First-principles data

With DFT-r2SCAN, we obtain for the Ba-Sr-Al compound BaSrAl$_2$ (space group Amm2) a net magnetic moment μ of 0.06 μB/atom.
With r²SCAN+rVV10, we obtain for (NH4)2ReCl6 (space group Fm-3m) a net magnetic moment μ of 0.00 μB/atom.
Calculations on the Mn-Fe-Ni compound Mn$_4$FeNi$_{15}$ (space group P4/mmm) with DFT-r2SCAN yield a net magnetic moment μ of 1.38 μB/atom.
Calculations on the Zr-W-Fe compound ZrWFe$_4$ (space group F$\bar{4}$3m) with DFT-r2SCAN yield a net magnetic moment μ of 1.54 μB/atom.
Calculations on radium plutonium chloride (RaPuCl$_6$) (space group R$\bar{3}$) with r²SCAN+rVV10 yield a net magnetic moment μ of 0.50 μB/atom.
Calculations on manganese rhodium telluride (MnRhTe$_4$) (space group P2/m) with r²SCAN+rVV10 yield a net magnetic moment μ of 0.00 μB/atom.
Calculations on niobium iron silicide (NbFeSi) (space group Cmcm) with DFT-r2SCAN yield a net magnetic moment μ of 0.00 μB/atom.
Calculations on cesium cobalt chloride (Cs$_2$CoCl$_4$) (space group Pnma) with r²SCAN+U+rVV10 yield a net magnetic moment μ of 0.00 μB/atom.
Calculations on the Y-Fe-Ru compound Y$_3$Fe$_2$Ru$_4$ (space group P$\bar{1}$) with DFT-r2SCAN yield a net magnetic moment μ of 0.67 μB/atom.
With DFT-r2SCAN, we obtain for Cs2ReF7 (space group C2/c) a net magnetic moment μ of 0.20 μB/atom.
With r²SCAN+rVV10, we obtain for thallium cerium uranium selenide (Tl$_2$CeU$_2$Se$_6$) (space group C2/m) a net magnetic moment μ of 0.55 μB/atom.
With DFT-r2SCAN, we obtain for the Y-Rh compound Y$_5$Rh (space group C2/m) a net magnetic moment μ of 0.00 μB/atom.